{"formula": "LiZnAs", "sg": "P63/mmc", "xc": "PET-OMAD-S (machine-learned potential)", "B0 [GPa]": 54}
{"formula": "InBNAs", "sg": "Amm2, No. 38", "xc": "optB88-vdW", "hole conductivity effective mass (directional harmonic mean) [mₑ]": 0.194}
{"formula": "CoNi2Al3", "sg": "P-3m1, No. 164", "xc": "DFT (r2SCAN)", "c-axis resistivity–mean free path product [10⁻¹⁶ Ω m²]": 7.908}
{"formula": "Hf3SiO8", "sg": "Immm", "xc": "TM", "calculated direct band gap [eV]": 2.718}
{"formula": "InAl3N4", "sg": "P3m1, No. 156", "case": "at a pressure of 16 GPa", "xc": "HSE03", "calculated VBM–CBM gap [eV]": 2.52}
{"formula": "GaAl2As3", "sg": "Cmc2_1, No. 36", "xc": "r2SCAN+D3(BJ)-ATM", "CBM effective mass [mₑ]": 0.21}
{"formula": "Ti3Cu", "sg": "Pm-3n, No. 223", "xc": "DFT (LDA)", "DOS near EF (about ±0.2 eV) [states/eV per atom]": 1.280, "Hill shear modulus [GPa]": 59.40, "E_Hill [GPa]": 156.7, "elastic stiffness constant C11 [GPa]": 249.4, "elastic stiffness constant C12 [GPa]": 91.36, "elastic stiffness constant C44 [GPa]": 49.00}
{"formula": "SrMgIn2Zn2", "sg": "P-3m1", "case": "on the lattice of SrMgAg2Zn2", "xc": "AM05", "DOS near EF (about ±0.2 eV) [states/eV per atom]": 0.362}